SrVSb2 [I4/mmm, No. 139]; PET-OMat-S (machine-learned potential) (remark: not the ground state; without LO-TO splitting); highest optical phonon frequency at Γ 235 cm⁻¹
SiSSe [P3m1, No. 156], [1-100], [0001] shear strain component = +2.25%; PBE+D3(BJ) (remark: without LO-TO splitting); highest optical phonon frequency at Γ 516 cm⁻¹